Within r2SCANh, Pb3Cd2O8 (P63mc) is found to have a calculated least direct gap of 1.13 eV, a density of 8.47 g/cm³ and an energy above competing phases of 40 meV/atom.